Simulation summary

TaIrGe (F4̄3m, No. 216) was studied in the study of doping limits (r²SCAN, against HSE06's band edges), where its Fermi-level limit for hole doping, measured upward from the top of the valence band equals -0.17 eV and its E_CBM − E_pin for n-type doping equals -0.36 eV.
The (110) surface of orthorhombic silicon diselenide was studied in r²SCAN+rVV10, where its E_vac − E_VBM equals 5.90 eV.
Within HSE06 hybrid DFT, K₂PtSiTe₄ (I4/mcm, No. 140) is found to have a computed E_gap of 1.82 eV.
Within r2SCAN meta-GGA, the (121) surface of RhPt₄ (I4/m, No. 87) is found to have a surface energy per unit area of 1.76 J/m².
LaEu₂ (R3̄m, No. 166) was studied in r²SCAN+rVV10, where its net magnetic moment μ equals 0.00 Bohr magnetons per atom.
Within r2SCAN meta-GGA, the (100) surface of AlV₃O₉ (C2/c, No. 15) is found to have a surface energy per unit area of 0.71 J/m².
Ti₂TcFe (P4/mmm, No. 123) was studied in r2SCAN meta-GGA, where its K0 equals 161 GPa.
Cr₃B₅ (P6̄2m, No. 189) was studied in r2SCAN meta-GGA, where its calculated density equals 5.67 g/cc, its E_hull (compound itself excluded from the hull) equals 81 meV per atom, its E_coh equals 5.46 eV per atom and its D(EF) equals 0.37 per eV per atom.
Within r2SCAN meta-GGA, the (112) surface of Pt₃Sn (I4/mmm, No. 139) is found to have a surface energy per unit area of 1.20 J/m².
Within r²SCAN+rVV10, LaTa₃W₂MoS₁₂ (P1̄, No. 2) is found to have a net magnetic moment μ of 0.00 Bohr magnetons per atom.
Within r2SCAN meta-GGA, K₃Na₃LiAl₃Ge₂O₁₂ (P1, No. 1) is found to have a volume of 13.7 A^3/atom.
The (0001) surface of Ti2P3 (P63/mmc) (slab: large) was studied in the study of adsorption in BEEF-vdW (on RPBE's structures), where its BEEF-vdW ensemble standard deviation of the CO adsorption energy equals 0.17 eV.
CaMgMo₆Se₈ (P1̄, No. 2) was studied in r2SCAN meta-GGA, where its E_form equals -0.87 eV per atom.
Within r²SCAN+rVV10, La3NTe3 (Cmce) is found to have a volume of 30.6 A^3/atom.
Within r²SCAN+rVV10, In3SbSe6 (C2/m) is found to have an E_form of -0.56 eV per atom.
K₂(HCO₃)F·H₂O (P2₁/m, No. 11) was studied in r²SCAN+rVV10, where its net magnetic moment μ equals 0.00 Bohr magnetons per atom.
Within r2SCAN meta-GGA, Ca₄MgPt₃ (I4/mcm, No. 140) is found to have a calculated density of 7.11 g/cc, an E_coh of 4.27 eV per atom and a D(EF) of 0.278 per eV per atom.
Ti₅CN₃ (R3̄m, No. 166) was studied in r2SCAN meta-GGA (remark: the magnetic order is undecided), where its net magnetic moment μ equals 0.04 Bohr magnetons per atom.
Within r²SCAN+U, Co₇CrAs₁₆O₄₈ (C2/m, No. 12) is found to have a computed E_gap of 0.32 eV.
SnMoO4 (P213) was studied in r2SCAN meta-GGA, where its volume equals 16.4 A^3/atom.
Within r2SCAN meta-GGA, yttrium sesquiselenide (Y₂Se₃) (Immm, No. 71) is found to have a computed minimum direct energy gap of 2.24 eV.
NaMn₅Ir₄As (P4/nmm, No. 129) was studied in r2SCAN meta-GGA, where its crystal elongation from the Wulff construction equals 1, its relative area of the most exposed facet family in the Wulff construction equals 81 % and its area-averaged γ of the equilibrium crystal shape (ECS) equals 0.61 J/m².
Within r²SCAN+U, scaled to measurement, thallium cadmium fluoride (TlCdF₃) (P4/nmm, No. 129) is found to have a Mn²⁺ emission energy (r2SCAN+U) of 2.14 eV.
Within HSEsol, Mg₁₃Zn₁₃In₂Te₁₄Se₁₄ (R3, No. 146) is found to have a volume of 27.6 A^3/atom.